First-principles data

Cs3In2O6Tl (space group C2/m) | LDA (remark: doubtful: it includes the strain energy of another functional's geometry) | energy of mixing ΔE_mix (reference states: CsTlO2 and CsInO2, both in space group R-3m): 0.902 meV atom⁻¹